Calculated properties

[r²SCAN] SrPt2In in Pmma, #51: calculated bandgap = 0.00 eV
[HSE] ScPSe2S2 in P-1: calculated bandgap = 2.24 eV
[HSE] MgNiFeO(PO4)2 in Pnma, #62: calculated bandgap = 1.25 eV
[r²SCAN+U+rVV10] CuPdF5 in P1, #1: calculated bandgap = 1.38 eV
[HSE] Fr2AgInI6 in Fm-3m: calculated bandgap = 0.12 eV
[r²SCAN] Mg5Au3 in I4/mcm, #140: calculated bandgap = 0.00 eV
[r²SCAN+rVV10] C36H34N2 in P-1, #2: calculated bandgap = 2.30 eV
[r²SCAN] La2NiPN in P21/m, #11: calculated bandgap = 0.00 eV
[HSE] KAg2NpCl8 in P-1, #2: calculated bandgap = 0.21 eV
[HSE] Ag3MnCr2Se6 in C2/m, #12: calculated bandgap = 0.00 eV
[r²SCAN] Ba2PdCu3Ge4 in P-4m2, #115: calculated bandgap = 0.00 eV
[HSE] SrAlRuO6 in P312: calculated bandgap = 1.36 eV
[HSE] Rb2Ce3S6 in C2/m, #12: calculated bandgap = 1.38 eV
[HSE] ZrCoAs in F-43m: calculated bandgap = 1.85 eV
[r²SCAN] lithium tetramolybdate in P-1, #2: calculated bandgap = 2.53 eV
[r²SCAN] ordered Ba0.5Sr0.25Ca0.25 in Immm, #71: calculated bandgap = 0.00 eV